Computed values

monoclinic Ge6S5 in C2/m, #12
functional: DFT-PBEsol
average nearest-neighbor distance at the 5-coordinate Ge site: 2.660 angstrom